r2SCAN predicts that Ni3S (space group C2/m) (at 10 GPa) has a distance from nickel to the furthest atom in its first coordination sphere of 2.554 Å and a relative change in volume ΔV/V_0 of -5.352 %. r2SCAN-L predicts that Cu4Pt3Ta3 (space group P3m1, #156) (using the Ta3Co3Cu4 cell parameters) has a density of states within about 0.2 eV of the Fermi energy of 0.541 states/eV per atom.